Calculated properties

| formula | symmetry | theory | result |
|---|---|---|---|
| Rb3LiTh2S6 | C2/m | r²SCAN+rVV10 | ΔE(VB1–VB2) 0.00 eV |
| tetragonal CaFe4B4 | P4_2/n | DFT (r2SCAN) | main component Vzz of the EFG tensor at B 1.31 ×10²¹ V/m²; (Vxx − Vyy)/Vzz at the B site 0.25; B quadrupolar coupling constant CQ (absolute value) 1.29 MHz; max. NQR freq. (B) 0.652 MHz |
| orthorhombic YPtGe2 | Cmcm | DFT (r2SCAN) | bare plasma frequency ωpl 4.39 eV; RMS Fermi velocity 7.03 ×10⁵ m/s; figure of merit ρ0λ 19.1 ×10⁻¹⁶ Ω m²; lowest Drude plasma frequency 3.11 eV; largest principal plasma frequency 5.23 eV; resistivity × MFP along the best axis 15.0 ×10⁻¹⁶ Ω m² |
| LaMn3Si2 | C2/m | DFT (r2SCAN) | avg. Bader charge (La) 1.45 e; avg. Bader charge (Mn) 0.29 e; avg. Bader charge (Si) -1.16 e |
| trigonal BaMg2Sb2 | P-3m1 | r²SCAN+rVV10 | number of electrons in occupied 5p states per Ba atom 6.0; barium 5p band centre (filled states only, valence band top at zero) -13.36 eV; number of electrons in occupied 5s states per Sb atom 1.8; antimony 5s band centre (filled states only, valence band top at zero) -8.57 eV; number of electrons in occupied 5p states per Sb atom 5.0; antimony 5p band centre (filled states only, valence band top at zero) -1.66 eV |
| orthorhombic Zr4ZnO2 | Cmcm | DFT (r2SCAN) | ratio of absorption cross-section to particle volume for a small sphere suspended in water at wavelengths of 400 to 700 nm 15 μm²/μm³; ratio of absorption cross-section to particle volume for a small sphere suspended in water at wavelengths of 700 to 1350 nm 5.6 μm²/μm³ |
| C10H15NO3 | P21 | r²SCAN+rVV10 | avg. Bader charge (C) 0.38 e; avg. Bader charge (H) 0.07 e; avg. Bader charge (O) -1.19 e; avg. Bader charge (N) -1.30 e |
| hexagonal Ta2ZnC | P6_3/mmc | DFT (r2SCAN) | average interband contribution to Im(ε) in the 800–2500 nm range 37 |